Calculated properties

rev-vdW-DF2 gives the reaction cyclo[C(CCH)CHCHCHCHCH]* → cyclo[C(CCH)CCHCHCHCH]* + H* on Mo(110) precovered with 10.7 O per nm² (periodic surface cell of 1.12 square nanometres) (remark: this method missed its lab check on clean surfaces' barriers; the layer rearranges into a higher form than its reference, and a lower one may exist; the layer rearranges into a lower form than its reference; the layer has a lower arrangement that the search missed) a reverse activation barrier from the separately adsorbed products of 1.05 eV.